Formula	Symmetry	Functional	Result	experiment
Rb2Na4Co2O5	P42/mnm	r2SCAN+rVV10	density 3.75 g/cm³; energy above competing phases -14 meV/atom; cohesive energy 3.75 eV/atom	-
Cu3ZnV4O14	P1	r2SCAN+U	density 3.87 g/cm³; energy above competing phases 1 meV/atom	-
ZrNBr	R-3m	r2SCAN+rVV10	density 5.47 g/cm³; energy above competing phases -189 meV/atom; cohesive energy 6.03 eV/atom	-
Mn5SiC	Cmcm	r2SCAN meta-GGA	density 6.69 g/cm³; energy above competing phases 15 meV/atom; cohesive energy 4.24 eV/atom; states at Fermi level 0.56 per eV per atom	Mn5SiC (Cmc21): density = 6.67 g/cm³ (X-ray density, X-ray diffraction)